At the HSE06 hybrid DFT level, the (V_O + H) complex near the interface of a HfO2/SiO2 stack on a Si(001) substrate (interface 1 (upper Si(001) against SiO2) + 0.1 Å into a-SiO2) (remark: one site in one model; a metastable level; this method missed its lab check) shows a Fermi energy relative to the Si VBM at which charge states +1 and 0 are equally stable of 0.90 eV and a Fermi energy relative to the Si VBM at which charge states 0 and -1 are equally stable of 0.76 eV.
At the HSE06 hybrid DFT level, an O vacancy with added 2 H near the interface of SiO2 on Si(001) (model 3) (z = 5.6 Å into amorphous SiO2, with z = 0 at interface 1) (remark: one site in one model; one charge is only metastable; the passivant doesn't stay bonded at the defect; includes a wider rearrangement of the stack; its rebonding leaves an atom further out short of a bond; the defect moves or rebonds away from this site; its depth differs with its charge; this method missed its lab check) shows a Fermi energy relative to the Si VBM at which charge states +3 and +2 are equally stable of -3.27 eV.
At the HISS level, a complex of one oxygen vacancy and 2 hydrogen atoms near the interface of Si4O5N2 on Si(001) (z = 1.5 Å into amorphous Si4O5N2, with z = 0 at interface 1) (remark: one site in one model; a metastable level in HSE06; the passivant doesn't stay bonded at the defect; its depth differs with its charge; the same calculation in HSE06 missed its lab check) shows a Fermi energy relative to the Si VBM at which charge states +2 and +1 are equally stable of 1.02 eV.
According to r2SCAN meta-GGA, interstitial H in the HfO2/Si(001) interface region (0.1 Å into the amorphous HfO2 from interface 2, the lower (001) face of Si against HfO2, bonded to 2 Si at charge +1, bonded to 1 Si at charge -1) (remark: one site in one model; the same calculation in HSE06 missed its lab check) has a Fermi energy relative to the Si VBM at which charge states +1 and -1 are equally stable of 0.17 eV.